{"formula": "Ba-doped SrTiO3 perovskite (1 Ba replacing Sr per 4 f.u.)", "case": "(001) film clamped to the lattice of LaNiO3, space group Cmm2", "xc": "DFT-PBEsol", "remark": "not checked against measurements; for one orientation of the dopants", "strain energy relative to the unstrained cell [meV per formula unit]": 102.2, "mean in-plane stress (positive for tension) [GPa]": -8.9, "biaxial epitaxial strain η (negative = compressive, positive = tensile) [%]": -3.12}
{"formula": "rhombohedral Bi2Te3", "case": "C(Bi), with the pure elements as reservoirs", "xc": "rev-vdW-DF2 with HSE06 band edges", "remark": "not checked against measurements", "defect formation energy with E_F halfway between the VBM and CBM [eV]": 4.69, "energetically most favorable charge state, Fermi level halfway between VBM and CBM [e]": 0.00}
{"formula": "bare, unpassivated (110) RuAl", "case": "surface Al atom (bonded to 6 Ru and 3 Al, and to O of the adsorbate; level with the adsorbate-free surface's top heavy atom) beside adsorbed atomic O, coverage 1.00 per nm²", "xc": "r2SCAN ΔSCF on r2SCAN+rVV10 geometries", "remark": "its lab check passed, but had no case like this; its calibration, in a metal, may not carry over", "Fermi-referenced Al 2p3/2 XPS binding energy calibrated to a single measured peak [eV]": 72.00}
{"formula": "dipolar dissociation (DD) channel e⁻ + CrOBr2 → Br⁻ + [CrOBr]⁺ + e⁻ (gas phase)", "xc": "r2SCAN-D4//ωB97X-D3(BJ)", "remark": "not checked against measurements; a ground state's spin is unsure", "0 K thermochemical threshold energy [eV]": 8.95}
{"formula": "N* on Ni/Si-terminated NiSi(111)", "xc": "rev-vdW-DF2", "q_ads (Bader) [e]": -2.14, "ΔΦ_ads at an area of 1.16 nm² per adsorbate [eV]": 0.07, "highest harmonic vibrational frequency of the adsorbate [cm-1]": 585}
{"formula": "isolated neutral Hg–Tl atom pair", "case": "lowest electronic state found", "xc": "scalar-relativistic r2SCAN", "E_HOMO at R = 0.45 Å [eV]": -3.23, "E_HOMO at R = 0.5 Å [eV]": -3.62, "E_HOMO at R = 0.6 Å [eV]": -2.89, "E_HOMO at R = 0.7 Å [eV]": -2.95, "E_HOMO at R = 0.8 Å [eV]": -3.69, "E_HOMO at R = 0.9 Å [eV]": -5.03}
{"formula": "Sr-doped, O-deficient tetragonal ZrO2 (P42/nmc) with Sr on 9.38% of cation sites and compensating vacancies on 4.69% of O sites", "case": "stress-free, one quasi-random Zr29Sr3O61 cell", "xc": "DFT-HSE06", "remark": "the same calculation in r2SCAN+rVV10 missed its lab check; the tetragonal cell is distorted, and is tetragonal only on average; the cell is held, and may deform if free; nearer to cubic than to tetragonal", "average clamped static dielectric constant": 31.2, "smallest principal value of ε_r^S (static)": 25.8, "second-largest principal static permittivity at constant strain": 27.9, "largest principal low-frequency dielectric constant, clamped (fixed strain)": 40.0}
{"formula": "isolated neutral He–Cr atom pair", "case": "lowest electronic state found, spin-unrestricted", "xc": "scalar-relativistic ωB97M-V", "remark": "unlike r2SCAN's", "net number of unpaired spins at a separation of 0.15 Å": 2, "net number of unpaired spins at a separation of 0.3 Å": 0.00, "net number of unpaired spins at a separation of 0.35 Å": 0.00, "net number of unpaired spins at a separation of 0.4 Å": 0.00, "net number of unpaired spins at a separation of 0.7 Å": 0.00, "net number of unpaired spins at a separation of 1.3 Å": 4}
{"formula": "α-cristobalite SiO2(101) surface with 4.9 single silanol groups per nm²", "case": "N atom (in C8H21HfN2O2; bonded to 2 C and Hf; one of 2 alike) of the adsorbed product of the step O-Hf(NEtMe)3* + glycol → O-Hf(NEtMe)2(OCH2CH2OH)* + HNEtMe (earlier: Hf(NEtMe)4 binds at O-H and loses NEtMe as HNEtMe), coverage 0.61 per nm²", "xc": "r2SCAN on r2SCAN+rVV10 geometries", "remark": "the product may have lower forms", "ground-state q_Bader(N) [e]": -1.29, "net Bader charge of the core-ionized nitrogen atom, core-hole charge included [e]": -1.19, "screening electrons gained by the adsorbate with the core hole (Bader count, which overstates charge transfer)": 0.12, "range (max − min) of N 1s shifts over like atoms in the initial-state approximation [eV]": 0.31}
{"formula": "wurtzite AlN co-doped with Be (16.7% of cation sites) and Ti (16.7% of cation sites)", "case": "stress-free, one quasi-random Al32Be8Ti8N48 cell", "xc": "DFT-HSE06", "low-frequency dielectric constant for E ⊥ c, clamped cell": 10.18, "static dielectric tensor component ε_33 at fixed strain": 13.82}
{"formula": "non-crystalline Al2O3 carrying 7.2 OH per nm² of surface", "case": "surface Al atom (bonded to 4 O, and to C of the adsorbate; 1.4 Å below the adsorbate-free surface's top heavy atom) beside reacted C2H2 (turned into C2H3O (with OH from the slab, on Al)), coverage 0.90 per nm²", "xc": "r2SCAN on r2SCAN+rVV10 geometries", "remark": "one small patch, and a learned potential made the glass; the surface is metastable, as it has a lower form; other products may be lower", "ground-state q_Bader(Al) [e]": 2.45, "net Bader charge of the core-ionized aluminum atom, core-hole charge included [e]": 2.77}
{"formula": "Al(CH3)3Cl(a) → Al(CH3)3(a) + Cl(a) on the Rh(111) facet", "xc": "rev-vdW-DF2", "remark": "this method missed its lab check; a pose with a barely broken bond is lower; an earlier saddle may be higher; the saddle is mainly another motion than the bond's breaking; further bonds break past the saddle", "activation energy from the adsorbed reactant [eV]": 0.37}
{"formula": "isolated neutral Cu–Pt atom pair", "case": "lowest electronic state found, spin-unrestricted", "xc": "scalar-relativistic r2SCAN", "net number of unpaired spins at a separation of 1.4 Å": 1, "net number of unpaired spins at a separation of 1.5 Å": 1, "net number of unpaired spins at a separation of 1.6 Å": 1, "net number of unpaired spins at a separation of 1.8 Å": 1, "net number of unpaired spins at a separation of 2 Å": 1, "net number of unpaired spins at a separation of 2.2 Å": 1}
{"formula": "clean Si(001)-2×1, with its top two layers of Ge", "case": "reaction PH3(g) → PH2* + H* (dissociative adsorption) at the two atoms of one dimer (bare Ge and bare Ge), 2.36 nm² cell", "xc": "transition-state theory on r2SCAN+rVV10", "remark": "this method missed its lab check on barriers", "log10 of the rate in s⁻¹ per unoccupied site for gas-phase reactant at 1 Torr crossing the barrier at 400 °C": 2.9, "log10 of the rate in s⁻¹ per unoccupied site for gas-phase reactant at 1 Torr crossing the barrier at 600 °C": 2.8, "log10 of the rate in s⁻¹ per unoccupied site for gas-phase reactant at 1 Torr crossing the barrier at 800 °C": 2.8, "log10 of the rate in s⁻¹ per unoccupied site for gas-phase reactant at 1 Torr crossing the barrier at 1000 °C": 2.8, "log10 k_ads→TS (k in s⁻¹) at 400 °C": 5.8, "log10 k_ads→TS (k in s⁻¹) at 600 °C": 7.3}
{"formula": "reduced-density amorphous InGaZnO4 (ρ = 5.24 g cm⁻³)", "case": "Zn atom (neighbours O at 1.94 and 1.96 Å; H at 1.75 Å; nearest metal Ga at 2.56 Å; 1.34 Å from the defect) at an O vacancy holding one H (charge -1; as H on metal; the missing O was bonded to 1 Ga and 2 Zn; nearest metals Zn at 1.3 Å, Zn at 1.6 Å, Ga at 1.7 Å, In at 3.1 Å and Zn at 3.5 Å)", "xc": "LAK on r2SCAN geometries", "remark": "such values missed their lab check; a learned potential made the glass; metals trap two of the electrons, and in HSE06 such forms are almost never as stable as charge +1", "⁶⁷Zn C_Q [MHz]": 23.7, "quadrupole asymmetry parameter η": 0.29}
{"formula": "GaCl3 on Ru(0001) with one hcp-hollow O per four surface Ru atoms in a (2×2) arrangement", "case": "coverage 0.99 per nm², intact", "xc": "vdW-DF2", "remark": "at best metastable, as a reacted form is lower in r2SCAN+rVV10", "shortest Ga_ads–O_surf bond distance [angstrom]": 1.97}